compound, symmetry, system, theory, E_surf [J m⁻²]
AcAl₂, I4₁/amd, (110)-oriented surface, DFT-r2SCAN, 1.02